Calculated properties

dissociation of adsorbed NH$_3$ into adsorbed NH$_2$ and H on O-precovered Ru(0001) (11.8 O atoms per nm²), 1.02 nm² cell by RPBE//rev-vdW-DF2 (remark: not checked against measurements) -> reaction energy relative to isolated adsorbed species, without coadsorbate interactions 1.54 eV
the reaction CHCCHCO* → CHCCH* + CO* on Rh(111) by RPBE//rev-vdW-DF2 (remark: not checked against measurements) -> reaction energy relative to isolated adsorbed species, without coadsorbate interactions -0.89 eV
amorphous Al2O3 with 7.2 OH per nm², reaction Mo(C6H6)2 → Mo(C6H6)* + C6H6 at a full inhibitor layer of bis(dimethylamino)dimethylsilane (bound by SiMe2(NMe2)2 + H* → SiC4H12N* + C2H7N; 1.8 per nm²), less one molecule per cell,, 1.11 nm² cell by HSE06-D3(BJ)//r2SCAN+rVV10 (remark: not checked against measurements; a structure isn't fully relaxed; one patch of a glass that a learned potential made; the slab has a lower form) -> overall reaction energy, separated reactants to separated products 1.59 eV
otherwise H-covered Ge(110), reaction GeH2(g) → GeH2* (addition to dangling bonds; the Ge atom bridges the two sites) at two bonded surface atoms (bare Ge and bare Ge), 1.36 nm² cell by rev-vdW-DF2//r2SCAN+rVV10 (remark: not checked against measurements) -> E(product) − E(separated reactants) -1.68 eV
the reaction HCOOH* → COOH* + H* on Cu(111) by r2SCAN+rVV10//rev-vdW-DF2 (remark: not checked against measurements) -> reaction energy relative to isolated adsorbed species, without coadsorbate interactions 0.19 eV
amorphous SiO2 with one OH group to six Si (modelled as Si36O75H6), reaction Si-OH + H2O → Si-OH + H2O of one molecule with one Si-OH bond, at one 1.62 Å bond picked for a low transition state, with the attacked Si bonded to 4 O, and the leaving O to 1 H and 1 Si at an angle of 114° to the bond by PBE0-D3(BJ) on r2SCAN+rVV10 geometries (remark: the same calculation in r2SCAN+rVV10 missed its lab check on reaction energies; the glass is a bond-switching model; an exchange, so it measures only a rearrangement of the glass) -> energy of reaction (referenced to the free gas and pristine glass, with the byproduct desorbed to the gas phase, negative when favorable) -0.07 eV
elementary step CH$_3$CH(CH$_3$)NCCHNC(CH$_3$)CH$_3$* → CH$_3$CH(CH$_3$)NCCH* + CH$_3$C(CH$_3$)N* on CoSi(100) with mixed Co/Si termination by r2SCAN+rVV10//rev-vdW-DF2 (remark: not checked against measurements; the slab's lower magnetic state isn't used) -> reaction energy relative to isolated adsorbed species, without coadsorbate interactions -0.07 eV
the reaction CH2OH* → HCHO* + H* on Si-terminated CoSi2(111) by r2SCAN+rVV10//rev-vdW-DF2 (remark: not checked against measurements) -> reaction energy relative to isolated adsorbed species, without coadsorbate interactions -0.54 eV
decomposition of adsorbed CHCC(C)CHCHC to adsorbed CHCCCHCHC and adsorbed atomic carbon on the Ir(211) surface by rev-vdW-DF2 (remark: not checked against measurements) -> reaction energy relative to isolated adsorbed species, without coadsorbate interactions -0.19 eV
the reaction MoOCl4* + H* → MoOCl3* + HCl* on Si-terminated hexagonal MoSi2(10-11) by RPBE//rev-vdW-DF2 (remark: this method puts whole depositions too far uphill) -> reaction energy relative to isolated adsorbed species, without coadsorbate interactions 0.42 eV
α-cristobalite SiO$_2$(101) at a single-silanol coverage of 4.9 groups/nm², etch step (*O)3SnF + HF(g) → (*O)2SnF2···*OH (HF adding across the Sn-O back bond; Sn in place of the reacting Si atom), 1.63 nm² cell by HSE06-D3(BJ)//r2SCAN+rVV10 (remark: not checked against measurements) -> energy change on forming the product from the separated reactants -0.71 eV
CH$_2$C(O)CHC* + O* → CHC(O)CHC* + OH* step on the (110) surface of Mo by optB88-vdW//rev-vdW-DF2 (remark: not checked against measurements) -> reaction energy relative to isolated adsorbed species, without coadsorbate interactions 1.17 eV